Calculations on an O atom (of a hydroxyl; neighbours Zn at 2.02 Å (which has 4 O), Zn at 2.12 Å (4 O), In at 2.15 Å (5 O); H at 0.978 Å; 0.98 Å from the defect) at interstitial H (charge +1; as a hydroxyl; nearest metals Zn at 2.3 Å, Zn at 2.4 Å, In at 2.6 Å, Zn at 2.7 Å and Ga at 2.9 Å) in low-density a-InGaZnO4 (ρ = 4.75 g/cm³) (broadening of 1 eV, energy axis shifted so the ZnO peak matches experiment) with r2SCAN with a full core hole (remark: such values missed their lab check; a learned potential made the glass) yield an onset of the O K-edge absorption (where the cross-section reaches 0.25 Mb) of 533.65 eV, a centroid of the O K-edge absorption (over 528 to 548 eV) of 539.53 eV, a peak energy of the O K-edge absorption (1st of 3 peaks) of 535.9 eV, a peak energy of the O K-edge absorption (2nd of 3 peaks) of 539.1 eV and a peak energy of the O K-edge absorption (3rd of 3 peaks) of 545.3 eV.